Within r2SCAN+rVV10, the polar Pca2₁ phase of Hf₀.₂₅Zr₀.₇₅O₂ with 6.25 cat.% Ge (fully relaxed, one Zr₂₃Hf₇Ge₂O₆₄ special quasirandom structure (SQS), single-domain, x_1 along the long axis and x_3 along P, with P referenced to fluorite) (remark: not checked against measurements) is found to have a stiffness matrix element C11 of 313 GPa, a stiffness matrix element C22 of 380 GPa, a stiffness matrix element C33 of 385 GPa, a stiffness matrix element C23 of 132 GPa, a stiffness matrix element C13 of 96 GPa and a stiffness matrix element C12 of 121 GPa.

wurtzite AlN in which Mg replaces 12.5% of the cations and 4.17% of the N sites are left vacant for charge compensation (unstressed single-domain crystal, disorder represented by a single Al₄₂Mg₆N₄₆ quasirandom cell) was studied in r2SCAN meta-GGA (remark: not checked against measurements), where its stiffness matrix element C11 equals 337 GPa, its stiffness matrix element C12 equals 125 GPa, its stiffness matrix element C13 equals 101 GPa, its stiffness matrix element C33 equals 299 GPa and its stiffness matrix element C44 equals 102 GPa.

Within DFT-LDA, wurtzite ZnO with Na on 4.17% of the cation sites and In on 4.17% of the cation sites (stress-free, one quasi-random Zn44Na2In2O48 cell, single domain) (remark: not checked against measurements) is found to have a stiffness matrix element C11 of 209 GPa, a stiffness matrix element C12 of 132 GPa, a stiffness matrix element C13 of 118 GPa, a stiffness matrix element C33 of 214 GPa and a stiffness matrix element C44 of 36 GPa.

wurtzite GaN with 8.33% Ca and 8.33% Ti on the cation sublattice ((0001) film, εxx = εyy = +2%, single SQS cell (Ga₄₀Ca₄Ti₄N₄₈), single ferroelectric domain) was studied in DFT-LDA (remark: not checked against measurements), where its stiffness matrix element C11 equals 281 GPa, its stiffness matrix element C12 equals 114 GPa, its stiffness matrix element C13 equals 102 GPa, its stiffness matrix element C33 equals 274 GPa and its stiffness matrix element C44 equals 84 GPa.

wurtzite AlN with 8.33% Zn and 8.33% Si on the cation sublattice ((0001) film, εxx = εyy = +1%, single SQS cell (Al₄₀Zn₄Si₄N₄₈), single ferroelectric domain) was studied in r2SCAN meta-GGA (remark: not checked against measurements), where its stiffness matrix element C11 equals 376 GPa, its stiffness matrix element C12 equals 121 GPa, its stiffness matrix element C13 equals 103 GPa, its stiffness matrix element C33 equals 352 GPa and its stiffness matrix element C44 equals 120 GPa.

Within r2SCAN meta-GGA, the polar orthorhombic Pca2_1 phase of HfO₂ with 12.5% of its cations replaced by Al plane by plane in adjacent planes normal to its a axis and 3.12% of its O sites vacant for charge compensation (at zero stress, Hf₂₈Al₄O₆₂ supercell without domain walls, tensor axes: 1 long axis, 3 along P (P = 0 in fluorite)) (remark: not checked against measurements; the polar phase is strongly distorted) is found to have a stiffness matrix element C11 of 234 GPa, a stiffness matrix element C22 of 365 GPa, a stiffness matrix element C33 of 359 GPa, a stiffness matrix element C23 of 117 GPa, a stiffness matrix element C13 of 54 GPa and a stiffness matrix element C12 of 97 GPa.

holmium-doped Hf₀.₅Zr₀.₅O₂ in the polar Pca2_1 phase, Ho on 6.25% of cation sites with compensating V_O on 1.56% of O sites (fully relaxed, one Hf₁₅Zr₁₅Ho₂O₆₃ special quasirandom structure (SQS), single-domain, x_1 along the long axis and x_3 along P, with P referenced to fluorite) was studied in r2SCAN meta-GGA (remark: not checked against measurements), where its stiffness matrix element C11 equals 354 GPa, its stiffness matrix element C22 equals 384 GPa, its stiffness matrix element C33 equals 382 GPa, its stiffness matrix element C23 equals 127 GPa, its stiffness matrix element C13 equals 108 GPa and its stiffness matrix element C12 equals 140 GPa.

Within DFT (PBEsol), wurtzite AlN with Mg on 8.33% of the cation sites and Ti on 8.33% of the cation sites (stress-free, one quasi-random Al40Mg4Ti4N48 cell, single domain) (remark: not checked against measurements) is found to have a stiffness matrix element C11 of 342 GPa, a stiffness matrix element C12 of 138 GPa, a stiffness matrix element C13 of 114 GPa, a stiffness matrix element C33 of 285 GPa and a stiffness matrix element C44 of 102 GPa.